Simulation summary

r²SCAN with HSE06 band edges gives a missing O atom (v(O)) in BaPdP2O8 in C2/m, monoclinic (4i Wyckoff site with reduced coordinates (0.32, 0, 0.88)) (remark: further charges may be stable) an unpaired electron count at charge 0 of 2.

r²SCAN+rVV10 with HSE06 band edges gives the hexagonal WS2(0001)/rhombohedral Bi2GeTe4(0001) heterojunction (remark: this method missed its lab check) a ΔEc (WS2 relative to Bi2GeTe4) of 0.96 eV.

r²SCAN with spin–orbit coupling predicts that MnW2VB4 in Pmm2, orthorhombic has a m_orb(V) for M ∥ b of 0.015 μB.

r²SCAN with spin–orbit coupling gives electrons in Mg4Te3S in Pmn21 a maximum power factor per unit relaxation time (PF/τ) at 300 K of 6.1 ×10¹⁰ W/(m K² s), a maximum power factor per unit relaxation time (PF/τ) at 600 K of 20 ×10¹⁰ W/(m K² s) and a maximum power factor per unit relaxation time (PF/τ) at 900 K of 37 ×10¹⁰ W/(m K² s).

r2SCAN meta-GGA predicts that FeMnZrHf in F-43m, cubic has an average manganese spin moment with its induced spin polarisation included of 2.76 μB and an average iron spin moment with its induced spin polarisation included of 2.09 μB.

r²SCAN+rVV10 predicts that amorphous Se-Sb (17 at.% Sb, balance Se) (remark: this method failed its lab check; its conductivities tend to be low) has an Allen–Feldman thermal conductivity κAF at T = 100 K of 0.115 W/m·K, an Allen–Feldman thermal conductivity κAF at T = 150 K of 0.120 W/m·K, an Allen–Feldman thermal conductivity κAF at T = 200 K of 0.123 W/m·K, an Allen–Feldman thermal conductivity κAF at T = 250 K of 0.124 W/m·K, an Allen–Feldman thermal conductivity κAF at T = 400 K of 0.125 W/m·K and an Allen–Feldman thermal conductivity κAF at T = 500 K of 0.125 W/m·K.

r2SCAN meta-GGA predicts that the 189Os Mössbauer spectrum of OsTiLi2O6 in R3, rhombohedral has a quadrupole coupling eQV_zz at the Os site of 6.75 mm/s, a principal component of the electric field gradient at the osmium site of 9.48 ×10²¹ V/m² and an asymmetry parameter of the electric field gradient at Os of 0.29.

r²SCAN with HSE06 band edges gives antisite Hf on the Mg sublattice (Hf(Mg)) in Hf2MgO5 in Cmcm, orthorhombic (defect formation energy minimized over growth conditions) a defect formation energy at mid-gap of -2.28 eV.

HSE06 with spin–orbit coupling gives mobile holes (h⁺) in orthorhombic perovskite ZnGeO3 a S at carrier concentration 1e+18 cm⁻³ and T = 900 K of 858 μV/K, a S at carrier concentration 1e+19 cm⁻³ and T = 900 K of 660 μV/K, a S at carrier concentration 1e+20 cm⁻³ and T = 900 K of 462 μV/K and a S at carrier concentration 1e+21 cm⁻³ and T = 900 K of 265 μV/K.

r2SCAN meta-GGA gives MnNi2Pd8 in C2/m a mean Mn Bader volume of 10.7 Å³, a mean Ni Bader volume of 11.1 Å³ and a mean Pd Bader volume of 15.5 Å³.

r²SCAN with spin–orbit coupling gives BeZnTe2 in P-4m2, tetragonal a Seebeck tensor component Saa at 900 K without doping of -17 μV/K.

r2SCAN meta-GGA predicts that IrNi3Ca2P4 in P-4m2, tetragonal has an Ir quadrupolar coupling constant CQ (absolute value) of 259 MHz and a highest zero-field quadrupole resonance frequency of the Ir nuclei of 129 MHz.